Calculated properties

With LAK on r2SCAN geometries, we obtain for an O atom (bonded to 3 In; to 4 In without the defect; 3.60 Å from the defect) at an O vacancy (charge 0; the missing O was bonded to 3 In and 1 Zn; nearest metals In at 1.5 Å, In at 2.0 Å, Zn at 2.8 Å, In at 2.8 Å and In at 3.3 Å) in amorphous InGaZnO4 of low density (5.24 g/cm³) (remark: such values missed their lab check; a learned potential made the glass; the sign means little, as η is near 1) a quadrupole coupling C_Q of ¹⁷O of -2.75 MHz.